crystal & space group & functional & calculated band-gap energy [eV] \\
\hline
Sr3P4 & Fdd2 & PBE0@PBE & 2.18 \\